r2SCAN gives an O atom (bonded to 2 Ga and 2 Zn; 2.66 Å from the defect) at an O vacancy holding one H (charge -1; as H on metal; the missing O was bonded to 2 Ga and 2 Zn; nearest metals Ga at 1.3 Å, Zn at 1.8 Å, Zn at 2.1 Å, Zn at 3.2 Å and Zn at 3.4 Å) in a-GaZnO (Ga:Zn = 1:1) (remark: such values missed their lab check; a learned potential made the glass; metals trap two of the electrons, and in HSE06 such forms are almost never as stable as charge +1) a C_Q(¹⁷O) of 2.74 MHz and an EFG tensor asymmetry of 0.68.
r2SCAN+rVV10 predicts that a free-standing ZrO₂ slab (parent phase: tetragonal P42/nmc, orientation: (100), cation layers: 8) (orientation given for a 3.6 × 3.6 × 5.2 Å bulk cell, top and bottom each with 2 × (O exchanged for 2 F) per 37 Å²) (remark: not checked against measurements) has an interlayer spacing between cation layers 1 and 2 (numbered from the surface, averaged over both faces) of 1.719 Å, an interlayer spacing between cation layers 2 and 3 (numbered from the surface, averaged over both faces) of 1.817 Å, an interlayer spacing between cation layers 3 and 4 (numbered from the surface, averaged over both faces) of 1.784 Å and an interlayer spacing between cation layers 4 and 5 (numbered from the surface, averaged over both faces) of 1.811 Å.